Computed values

Compound	System	Theory	Remark	Result
molecular O<sub>2</sub> trapped interstitially in an amorphous In/Ga/Zn oxide, In:Ga:Zn = 4:2:3	mean over near-void sites	r2SCAN	a learned potential made the glass; not checked against measurements, and a related check on crystals missed	effective two-electron correlation energy (U_eff) 0.39 eV
O vacancy near the (1-100)-oriented 4H-SiC/SiO<sub>2</sub> interface	at a depth of 5.5 Å in amorphous SiO<sub>2</sub> from interface 2, 2-fold coordinated by Si	r2SCAN	one site in one model; the same calculation in HSE06 missed its lab check	effective correlation energy U_eff at charge state +1 -1.01 eV
one N atom replacing one O atom in amorphous In-Ga oxide (In:Ga atomic ratio 1:2)	4-fold O site, pre-defect Ga–O distances 1.88/1.94/2.03/2.07 Å	HSE06 (relaxed in HSE06)	a learned potential made the glass; not checked against measurements, and a related check on crystals missed; one site in one model	effective two-electron correlation energy (U_eff) -0.49 eV
oxygen vacancy near the a-HfO<sub>2</sub>/a-InGa<sub>3</sub>Zn<sub>2</sub>O<sub>8</sub> interface	site with 1 Ga, 1 Hf and 1 Zn neighbors in amorphous InGa<sub>3</sub>Zn<sub>2</sub>O<sub>8</sub>, 0.7 Å away from interface 2	TASK	one site in one model; not converged with the cell's size; a lower structure may be missing; the same calculation in HSE06 missed its lab check	effective correlation energy U_eff at charge state +1 -1.57 eV
undercoordinated Si atom with two Si neighbours and one O neighbour near the interface of a La-doped HfO<sub>2</sub>/SiO<sub>2</sub> stack on Si(001)	0.5 Å below the upper SiO<sub>2</sub>/Si(001) interface (interface 1), in the Si	TASK	one site in one model; the same calculation in HSE06 failed its lab check	effective correlation energy U_eff at charge state 0 1.11 eV
self-trapped holes (a peroxide at charge +2) in amorphous In-Ga-Zn oxide (In:Ga:Zn = 1:1:4)	on atoms within a few Å of an O site at the top of the valence band, originally bonded to Zn at 1.93 Å, Zn at 1.98 Å, Zn at 2.00 Å, Zn at 2.04 Å	HISS	a learned potential made the glass; not checked against measurements, and a related check on crystals missed; a single hole may be bound too weakly; one site in one model; a lower form of another sort isn't counted	effective two-electron correlation energy (U_eff) -0.76 eV
O at an interstitial site in amorphous In-Ga-Zn oxide (In:Ga:Zn = 2:1:2 at. ratio)	peroxide dumbbell when relaxed at charge 0, O–Zn 1.99/1.99 Å at one end, O–Zn 1.96 Å and O–In 2.24 Å at the other	DD-PBE0	a learned potential made the glass; not checked against measurements, and a related check on crystals missed; a single hole may be bound too weakly; one site in one model; a lower form of another sort isn't counted	effective two-electron correlation energy (U_eff) -1.30 eV
interstitial O in amorphous InGaZnO4 of low density (4.75 g/cm³)	at a site where it rests at charge 0 as a peroxide ion, with O bonded to Ga at 1.84 Å, and O bonded to Zn at 1.90 Å, In at 2.18 Å	HISS	a learned potential made the glass; not checked against measurements, and a related check on crystals missed; a single hole may be bound too weakly; one site in one model	effective two-electron correlation energy (U_eff) -0.85 eV
oxygen vacancy near the a-SiO<sub>2</sub>/a-InGaZnO<sub>4</sub> interface	site with 1 Ga, 1 In and 1 Zn neighbors in amorphous InGaZnO<sub>4</sub>, 6.4 Å away from interface 1	TASK	one site in one model; a nearby site is lower; a lower state of another sort isn't counted; a lower structure may be missing; the same calculation in HSE06 missed its lab check	effective correlation energy U_eff at charge state +1 -1.05 eV
interstitial H near the interface of Al2O3 on As-terminated In0.5Ga0.5As(001)	0.3 Å into the amorphous Al2O3 from interface 2, the lower As-terminated (001) face of In0.5Ga0.5As against Al2O3, bonded to 1 O at charge +1, bonded to 2 Al at charge -1	TASK	one site in one model; includes a wider rearrangement of the stack; the H stays a proton, with its electrons on the stack's own atoms; its depth differs with its charge; the same calculation in HSE06 missed its lab check	effective correlation energy U_eff at charge state 0 -1.13 eV
N on O's site in amorphous In-Ga-Zn oxide (In:Ga:Zn = 2:3:1)	at an O site originally bonded to Ga at 1.95 Å, Ga at 2.12 Å, In at 2.13 Å, In at 2.30 Å	HSE06	a learned potential made the glass; not checked against measurements, and a related check on crystals missed; a single hole may be bound too weakly; one site in one model	effective two-electron correlation energy (U_eff) -0.45 eV
substitutional N at the O site in a-InGaZnO with In:Ga:Zn = 5:1:3	O site, original bond lengths Zn–O 1.99 Å, In–O 2.08 Å, Zn–O 2.12 Å, In–O 2.19 Å	HSE06	a learned potential made the glass; not checked against measurements, and a related check on crystals missed; a single hole may be bound too weakly; one site in one model; may include the glass's own relaxation	effective two-electron correlation energy (U_eff) -0.17 eV